Computed values

compound & symmetry & case & functional & result \\
\hline
SnIn$_{2}$Au$_{2}$Sb & Pmm2 & lead substituting for indium (site 1 of 4), 1 in 8 & LAK & density of states within about 0.4 eV of the Fermi level 0.351 states/eV per atom \\
MnP-type NiSi & - & - & DFT-r2SCAN & density of states within about 0.4 eV of the Fermi level 0.263 states/eV per atom \\
SnSi$_{3}$ & P-4m2 & - & DFT-PBEsol & density of states within about 0.4 eV of the Fermi level 0.368 states/eV per atom; Drude plasma energy (mean over directions) 9.334 eV; Drude plasma energy (in the basal plane) 9.218 eV; Drude plasma energy (along c) 9.561 eV; resistivity times mean free path, ρλ (mean over directions) 7.330 10⁻¹⁶ Ω m²; resistivity times mean free path, ρλ (in the basal plane) 7.517 10⁻¹⁶ Ω m² \\
TiNbN$_{2}$ & P3m1 & carbon substituting for nitrogen (next to 1 Nb and 3 Ti), 12.5% C & DFT-PBE & density of states within about 0.4 eV of the Fermi level 0.641 states/eV per atom \\